4H-silicon carbide [P63mc, no. 186], +1.5% biaxial strain parallel to (10-10) by DFT-PBEsol => energy difference ΔE with respect to the unstrained lattice 7.527 meV per atom, direction-averaged in-plane stress σip (positive for tension) 7.851 GPa
tetragonal Zr4GeSi [I422, no. 97], under biaxial strain of -4.5% in the (100) plane, other dimensions fixed by DFT (r2SCAN) => avg. NN distance rNN 2.686 Å, shortest Si–neighbor distance in the first coordination shell 2.556 Å, longest Si–X distance (X = first-shell neighbor) 2.785 Å
tetragonal Na2MgSnSe4 [I-4, no. 82] by r2SCAN+D3(BJ)-ATM => formation energy from the elements -1.06 eV per atom
LiCu2VS3Se [Cm] by hybrid DFT (HSE06) => volume per atom 22.7 Å³ per atom